{"formula": "orthorhombic PtInTe (platinum indium telluride)", "sg": "Pca21", "xc": "r2SCAN", "interband ε2 (0.5 eV)": 50, "interband ε2 (0.75 eV)": 32, "interband ε2 (1 eV)": 22, "interband ε2 (1.25 eV)": 14, "interband ε2 (1.5 eV)": 12, "interband ε2 (2 eV)": 16}
{"formula": "orthorhombic Sc2Au8Ga intermetallic", "sg": "Immm", "xc": "r2SCAN", "interband ε2 (3 eV)": 10, "interband ε2 (5 eV)": 7.2}